{"formula": "PtIr2Si4", "sg": "R-3m", "case": "under 3 GPa pressure", "xc": "optB88-vdW", "atomic volume [A^3/atom]": 15.6}
{"formula": "3C-silicon carbide", "sg": "F-43m", "xc": "HSE06+BSE", "n at 589 nm including e–h interaction": 2.754, "measured": "refractive index 2.6 (zincblende)"}
{"formula": "W6MoRh", "sg": "Cmmm", "xc": "r²SCAN+SOC", "mean density of states in a window of roughly ±0.2 eV centred on E_F [states/eV per atom]": 0.884}
{"formula": "CaYCdAg", "sg": "F-43m", "xc": "OFR2", "formation energy from the elements [eV/atom]": -0.30}
{"formula": "W2GeC", "sg": "P63/mmc", "xc": "LDA", "mean density of states in a window of roughly ±0.2 eV centred on E_F [states/eV per atom]": 0.497}
{"formula": "MnAu2Ga", "sg": "Fm-3m", "case": "uniaxial strain ∥ [110]: +1.2%", "xc": "r2SCAN", "softest optical mode frequency at q = 0 (negative if unstable) [cm^-1]": 71.74}
{"formula": "ZnSnBi2", "sg": "I-42d", "xc": "PET-OMat-S (machine-learned potential)", "remark": "metallic, and in good metals electrons carry most of the heat; the lattice part leaves out scattering by electrons, so may be too high", "softest optical mode frequency at q = 0 (negative if unstable) [cm^-1]": 33.79, "average lattice thermal conductivity at room temperature [W/m-K]": 4.213, "in-plane (⊥ c) lattice thermal conductivity at room temperature [W/m-K]": 4.143, "lattice thermal conductivity κ_L along c at room temperature [W/m-K]": 4.354, "average lattice thermal conductivity of the isotopically pure crystal at room temperature [W/m-K]": 4.242}
{"formula": "AlB3AsSb3", "sg": "Pmm2", "xc": "PBEsol", "softest optical mode frequency at q = 0 (negative if unstable) [cm^-1]": 88.75}